DFT results

rev-vdW-DF2 predicts that an ordered monolayer of the thiol C11H24OS (R-SH → RS* + ½ H2, R = 11-hydroxyundecyl) on pristine Ni(111) (4.81 molecules/nm², 1 per cell) (remark: not checked against measurements; uncertain by about 0.2 μB) has an adsorption-induced change in the spin magnetic moment of the ferromagnetic slab of -0.5 μB per molecule.
optB88-vdW on rev-vdW-DF2 geometries predicts that an ordered monolayer of the carboxylic acid C11H5F17O2 (R-COOH → RCOO* + ½ H2, R = 1H,1H,2H,2H-perfluorodecyl) on bare Co(0001) (2.72 molecules per nm², 1 per cell) (remark: not checked against measurements; uncertain by about 0.2 μB) has an adsorption-induced change in the spin magnetic moment of the ferromagnetic slab of -0.1 μB per molecule.